DFT results

compound; case; theory; remark; short lattice constant of the pseudocubic cell [Å]; intermediate pseudocubic lattice parameter [Å]; longest pseudocubic axis [Å]
P42/nmc tetragonal ZrO₂, Gd on 12.5% of cation sites, compensating O vacancies on 3.12% of O sites; clamped to the polar phase's (001) plane at 0% biaxial strain, in its own lowest orientation, one quasi-random Zr28Gd4O62 cell; r2SCAN+rVV10; "not checked against measurements; the tetragonal cell is distorted, and is tetragonal only on average"; 5.110; 5.132; 5.293
antipolar orthorhombic (Pbca) HfO2 with Sc on 12.5% of the cation sites and Ta on 12.5% of the cation sites; stress-free, one quasi-random Hf24Sc4Ta4O64 cell; r2SCAN+rVV10; not checked against measurements; 4.967; 5.030; 5.197
antipolar HfO₂ (orthorhombic, Pbca, No. 61) with cation-site occupancies of 6.25% Gd and 3.12% Ce and a compensating O-site vacancy fraction of 1.56%; stress-free, one quasi-random Hf29Gd2CeO63 cell; DFT (r2SCAN); not checked against measurements; 5.051; 5.117; 5.255
non-polar orthorhombic Hf₀.₅Zr₀.₅O₂ (space group Pbcn); clamped to the polar phase's (001) plane at 0% biaxial strain, in its own lowest orientation, one quasi-random Hf16Zr16O64 cell; r2SCAN+rVV10; not checked against measurements; 5.040; 5.250; 5.610